Simulation summary

Q: What does DFT (r2SCAN) give for PdNi2Nb8Sb4 (I-42m)?
A: The modulus of rigidity is 69 GPa and the Young's modulus is 180 GPa.